First-principles data

compound; space group; system; functional; remark; result
magnesium cadmium telluride MgCd₂Te₃; Cc; [010] axis strained uniaxially by -0.5%; EV93; -; calculated band gap 1.82 eV
titanium vanadium oxide TiVO₄; Pmn2₁; lattice fixed to that of VWO₄; TM; -; net moment 0.17 μB per atom
Zr3Bi2Sb; Cmcm; -4.5% uniaxial strain along [010], other dimensions held; HSE06; -; "density of states within about 0.4 eV of the Fermi level 0.457 states/eV per atom; energy relative to the unstrained cell 35.70 meV/atom; uniaxial stress, positive in tension -11.32 GPa"
SnCl2F; I4/mmm; at 6 GPa; HSE06; -; mean electron mass 0.26 electron masses
magnesium hexafluorostannate; Fm-3m; -; HSE06; doubtful: it includes the strain energy of another functional's geometry; energy of formation -3.04 eV per atom
Sn₄Hg₂S₃Te₃; Pm; pressure: 2 GPa; HSEsol; -; calculated smallest direct gap 0.970 eV
strontium aluminum niobate; Fm-3m; (111) in-plane biaxial strain of +1.5%; r2SCAN+rVV10; -; "energy relative to the unstrained cell 6.512 meV/atom; mean in-plane stress, positive in tension 5.813 GPa"
InGaAs2; R-3m; -; PBEsol; -; volume 20.6 Å³ per atom